1. Ca4Au2AsP [P2/m]: r²SCAN (remark: doubtful: the gap is so narrow that the bands may be inverted) electron effective mass 0.23 m_e
2. MgAg2SnTe4 [I-4], under uniaxial strain of -2.4% in the [100] direction: MACE-MPA-0 (machine-learned potential) (remark: without LO-TO splitting) highest zone-center phonon 217 cm-1
3. SnCd4Se5 [I-4]: r²SCAN static dielectric constant 12.1
4. ordered Zn0.2Hg0.8Se [I-4]: GGA-PBEsol lowest optical phonon at the zone centre (negative if imaginary) 25.92 cm⁻¹
5. K6PbGeSe6 [Cm]: TASK (remark: doubtful) hole mass (harmonic mean over directions) 0.863 m_e
6. SrCuH3 [Cmc21], at 10 GPa: HSE calculated smallest direct gap 2.398 eV
7. Sr2K2NiO2Te2 [I4/mmm]: HISS (remark: not the ground state) largest spin moment on one atom 1.781 μB
8. Rb2CuAuC4 [Pmmm]: MS2 formation energy 0.35 eV/atom